C7H12Cl6N6O6 (C2), P = 1 GPa by HSE06+D3(BJ) => lowest optical phonon at the zone centre (negative if imaginary) 47.56 cm⁻¹